Calculated properties

We ran DFT (PBEsol) on Sn₄SiGeN₈ (No. 6) (remark: doubtful: it includes the strain energy of another functional's geometry) and found that its ΔHf is 0.07 eV per atom.
When a (112̄0)-oriented surface of MgCdZn₃S₅ (No. 160) (5.8 Å film) is calculated with DFT-LDA, the ionization potential is 6.26 eV.
When HfN (Fm-3m) is measured, the formation enthalpy is -373.6 kJ/mol (cubic, 298 K). We ran optB88-vdW on δ-HfN (remark: doubtful: it includes the strain energy of another functional's geometry) and found that its ΔHf is -2.13 eV per atom.
When C substituting for N in antiperovskite Mn3AlN (Pm-3m) (25% C) is calculated with DFT (PBEsol), the cell length a is 3.731 angstrom, the average nearest-neighbor distance at the 6-coordinate dopant site is 1.881 angstrom and the volume change per atom is 0.604 %.